W(110) surface under thermal ALD of W with W(C6H6)2, O2 and NH3 supplied in turn (doses: 10 Pa for 2 s then 100 Pa for 10 s then 100 Pa for 10 s, with 5 s purges) was studied in a mean-field microkinetic model on optB88-vdW//rev-vdW-DF2 (worse than guessing on published processes) (remark: this model missed its lab check; the model has no sink for the precursor's carbon, so any that stays limits growth; saturation is unsure, as dense layers rebuild the surface), where its lower limit of the ALD temperature window (scanned from 50 to 400 °C) equals 375 °C.